LuScVFe3 in Cmc21 / DFT (r2SCAN) / bulk modulus B$_0$: 98 GPa